At the HSE06 hybrid DFT level, W on the Zr site (W_Zr) in monoclinic zirconium(IV) oxide (charge +1, spin 1/2, about C1 symmetry, nucleus: Zr with 7 O at 2.04 to 2.27 Å, 3.33 Å from the atom with the most spin) (remark: hardly checked against measurements for such a metal; the isotropic part is numerically unsure by about 3 MHz; the isotropic part lacks core polarization) shows a ⁹¹Zr Fermi contact term A_iso of -5.38 MHz.